crystal; space group; method; permittivity at 633 nm (ε1); permittivity at 633 nm (ε2)
cubic Ti4Ag3YO12; Im-3, #204; r2SCAN; 9.5; 4.7
cubic GaRuTa6; Pm-3, #200; r2SCAN; -11; 41
tetragonal ZnNiTi2; P4mm, #99; r2SCAN; 5.4; 26
orthorhombic GaCaAs; Cmcm, #63; r2SCAN; 15; 5.4
LaZn2Al2; I4/mmm; r2SCAN; 0.70; 27
Zn6Ga5; C2/m; r2SCAN; -45; 33
hexagonal Rh6Sn3B2Bi2; P-62m, #189; r2SCAN; -0.46; 17
monoclinic PdNi4N; C2/c, #15; r2SCAN; -5.7; 20
orthorhombic Nb14S5; Pnma, #62; r2SCAN; -1.7; 28
rhombohedral GaIn2Ca4; R-3m, #166; r2SCAN; -9.2; 14
Ca3Pd2Au; P4/mmm; r2SCAN; -10; 6.6
cubic PdRhYLa; F-43m, #216; r2SCAN; -0.59; 17
PtCuZn4; C2/m; r2SCAN; -11; 11
Zr2IrAu; Amm2; r2SCAN; 2.5; 17
monoclinic W2TiScC3; Cm, #8; r2SCAN; 7.1; 19
orthorhombic SnPd2Ca2; Fdd2, #43; r2SCAN; -7.0; 15
Co8FeS8; Fm-3m; r2SCAN; 17; 34
BaSrAuIn; Amm2; r2SCAN; -4.9; 8.3
Cu3SbS4; P-43m; r2SCAN; 6.6; 5.6
Hf3V4P4; Immm; r2SCAN; 1.5; 22
tetragonal Sn3InCu4Ca2; P-4m2, #115; r2SCAN; -5.9; 15
PdTe; R3m; r2SCAN; -4.8; 20
CaBe2Ge2-type Ir2GdSi2; -; r2SCAN; -1.3; 16
HfZrCN; R3m; r2SCAN; -2.4; 3.6